Simulation summary

PBEsol run on MnP-type PtGe in Pnma, (100) surface, 5.7 Å film finished: vacuum work function = 5.0 eV